Calculated properties

Sc3Ru3Ge2Si [P-62m] / vdW-DF2 (remark: doubtful: it includes the strain energy of another functional's geometry) / formation energy per atom -0.7 eV atom⁻¹
ZrAg2Sr2S5 [C2/m], neutral vacancy on the Ag sublattice (VAg), 30-atom cell / HSE06 / calculated largest E_g near the Fermi energy 1.130 eV / calculated energy separation between the highest filled and lowest empty states 0.000 eV
Fr2NiH4 [I4/mmm] / PET-MAD-S 1.6 (machine-learned potential) / atomic volume 25 Å3/atom
HgCuSeBr [Pmma], Al substitutional on Hg (AlHg) (site 2 of 2), 1 in 8 / AM05 (remark: doubtful: it includes the strain energy of another functional's geometry) / substitutional energy 0.2 eV
In2Pt3Sb(010) surface [Cmcm], 3.5 Å film / r²SCAN / average nearest-neighbour interatomic distance 2.647 Å / z_max − z_min of the slab's atomic positions 2.964 Å / closest atom–atom distance 2.607 Å
B2 ZnSc(110) surface, 11.7 Å film / r2SCAN+D3(BJ)-ATM / calculated band gap E_g 0.0 eV
Al3Au2Y3 [P31m], Cd substitutional on Au (CdAu), 1 in 6 / PBEsol / DOS within ~0.4 eV of E_F 0.632 states/eV per atom
AlZnPdRh [P4mm] / r²SCAN / DOS within ~0.2 eV of E_F 0.291 states/eV per atom / Fermi-surface average of v_F 6.249 10⁵ m/s
NiCuIn3 [P3m1] / r²SCAN / DOS within ~0.4 eV of E_F 0.244 states/eV per atom
SnIn2Au3(010) surface [P2_1/m], 5.8 Å film / HSE03 / workfunction 4.3 eV
CdZn3Se3Te [P3m1], (11-20) surface, 4.1 Å film / r²SCAN / electron affinity (EA) 3.1 eV
Hg10SSeTe8 [P1], Sb substitutional on Te (SbTe) (site 7 of 8), 1 in 16 / HSE06 (remark: doubtful: it includes the strain energy of another functional's geometry) / substitutional energy 1.1 eV